Simulation summary

compound, case, method, remark, quadrupole coupling C_Q of ¹⁷O [MHz]
a-InGaZnO₄ cooled at a rate of 3 × 10¹² K/s, "O atom (bonded to 3 Ga; 3.71 Å from the defect) at an O vacancy holding one H (charge -1; as H on metal; the missing O was bonded to 1 In, 1 Ga and 2 Zn; nearest metals Ga at 1.7 Å, Zn at 1.9 Å, In at 2.4 Å, Zn at 2.5 Å and Ga at 3.5 Å)", LAK on r2SCAN geometries, "such values missed their lab check; a learned potential made the glass; it may ionize in a larger cell; metals trap two of the electrons, and in HSE06 such forms are almost never as stable as charge +1", 3.85